Sr2Pd4GeAs3 (space group P-4m2), neutral Pd vacancy (site 1 of 3), 30-atom cell by AM05 => density of states within about 0.4 eV of the Fermi level 0.527 states/eV per atom
Na₂AgPbCl₆ (space group R3, no. 146) by r²SCAN => density of states within about 0.4 eV of the Fermi level 0.271 states/eV per atom
Ta₂Sn₃Se₁₀ (space group P1̄, no. 2), neutral Se antisite on the Sn site (site 2 of 2), simulation box of 30 atoms by rVV10 => density of states within about 0.4 eV of the Fermi level 0.306 states/eV per atom
tungsten diphosphide (space group C2/m, no. 12), vanadium dopant on a W site, 1 in every 12 substituted by PBEsol => density of states within about 0.4 eV of the Fermi level 0.326 states/eV per atom
Ti₅Mo₂C₇ (space group R3̄m, no. 166), Si dopant on a C site (site 4 of 4), dopant: Si, 14.3% by r²SCAN => density of states within about 0.4 eV of the Fermi level 0.400 states/eV per atom
SrAgSi (space group P63/mmc) by MS-PBEl => density of states within about 0.4 eV of the Fermi level 0.636 states/eV per atom
Ta₇Cr (space group R3̄m, no. 166), neutral B interstitial, simulation box of 32 atoms by v2-sregTM => density of states within about 0.4 eV of the Fermi level 1.125 states/eV per atom
RuRh₂Al₃ (space group P4/mmm, no. 123), Zn dopant on an Al site (8-fold site), 1 in every 12 substituted by r2SCAN+rVV10+SOC => density of states within about 0.4 eV of the Fermi level 0.316 states/eV per atom
Nb₂Fe₃Co (space group R3̄m, no. 166), Pd dopant on a Co site, 1 in every 4 substituted by HSE06 => density of states within about 0.4 eV of the Fermi level 0.537 states/eV per atom, spin polarisation near the Fermi level 43.48 %, net spin moment of the cell 43.21 μB, largest spin moment on one atom 3.176 μB
Pd₅S₂ (space group P1̄, no. 2), neutral missing Pd atom (4-fold site), simulation box of 28 atoms by HSE06 => density of states within about 0.4 eV of the Fermi level 0.390 states/eV per atom
NaSrTa₂O₆ (space group Cmmm, no. 65), neutral H interstitial, simulation box of 30 atoms by PBEsol => density of states within about 0.4 eV of the Fermi level 0.156 states/eV per atom
Ir₅RhAl₆ (space group Cmmm, no. 65) by HSE06 => density of states within about 0.4 eV of the Fermi level 0.194 states/eV per atom
Mg4Pd3In (space group P4/mmm) by TM => density of states within about 0.4 eV of the Fermi level 0.345 states/eV per atom
indium monotelluride (space group Fm3̄m, no. 225) by r²SCAN => density of states within about 0.4 eV of the Fermi level 0.432 states/eV per atom
MgNi2O4 (space group Cmcm) by HSE06 => density of states within about 0.4 eV of the Fermi level 0.042 states/eV per atom, spin polarisation near the Fermi level 100 %, largest spin moment on one atom 0.961 μB
CoCuO₃ (space group R3̄, no. 148) by PBEsol => density of states within about 0.4 eV of the Fermi level 0.838 states/eV per atom
HfRh₂Ga (space group P4/mmm, no. 123) by vdW-DF-cx => density of states within about 0.4 eV of the Fermi level 0.492 states/eV per atom
Ca₂GaAl (space group Cmcm, no. 63), neutral missing Al atom, simulation box of 32 atoms by HISS => density of states within about 0.4 eV of the Fermi level 0.437 states/eV per atom
D022 VPt₃, As dopant on a Pt site (site 2 of 2), 1 in every 24 substituted by HSE06 => density of states within about 0.4 eV of the Fermi level 0.488 states/eV per atom, spin polarisation near the Fermi level 28.20 %, largest spin moment on one atom 1.915 μB
In₈GaSn₆ (space group R3̄, no. 148), Mg dopant on an In site (13-fold site), 1 in every 16 substituted by r²SCAN => density of states within about 0.4 eV of the Fermi level 0.450 states/eV per atom
Ti₂IrRhCo₂Al₂ (space group P4̄m2, no. 115) by HSE03 => density of states within about 0.4 eV of the Fermi level 0.243 states/eV per atom, spin polarisation near the Fermi level 98.07 %, largest spin moment on one atom 1.595 μB
Zr₂TiMnS₆ (space group R3, no. 146), Cd dopant on a Mn site, 1 in every 4 substituted by r²SCAN (remark: doubtful) => density of states within about 0.4 eV of the Fermi level 0.370 states/eV per atom, spin polarisation near the Fermi level -41.40 %, net spin moment of the cell 7.238 μB, largest spin moment on one atom 4.094 μB
Zr₃PdAl₃Ge₂ (space group P31m, no. 157), Zn dopant on a Ge site, 1 in every 6 substituted by TM => density of states within about 0.4 eV of the Fermi level 0.630 states/eV per atom
Ti₃Ir₂Pd (space group P4/mmm, no. 123) by r²SCAN => density of states within about 0.4 eV of the Fermi level 1.014 states/eV per atom